Computed values

Fe3Co5 (P4/mmm, tetragonal) was studied in r2SCAN, where its bulk modulus equals 201 GPa.

Ti3Nb2B6 (Cmmm, orthorhombic) was studied in r2SCAN, where its bulk modulus equals 248 GPa.

Within r²SCAN+rVV10, Ag2MgGeTe4 (I-4) is found to have a bulk modulus of 44 GPa.

monoclinic germanium arsenide (C2/m, monoclinic) was studied in r²SCAN+D4, where its bulk modulus equals 32 GPa.

Within r2SCAN, Mg3Ag4 (R-3, rhombohedral) is found to have a bulk modulus of 75 GPa.

Within r2SCAN, Ba2GdCu3O7 (gadolinium barium copper oxide) (Pmmm, orthorhombic) is found to have a bulk modulus of 127 GPa. When it is measured, the bulk modulus is 155 GPa (powder, oxygen-deficient O7-δ, high-pressure X-ray diffraction).

Within r2SCAN, Zr7Pd3 (P4/mmm, tetragonal) is found to have a bulk modulus of 123 GPa.

Within r²SCAN+rVV10, Sb8Se3S9 (P-1, triclinic) is found to have a bulk modulus of 29 GPa.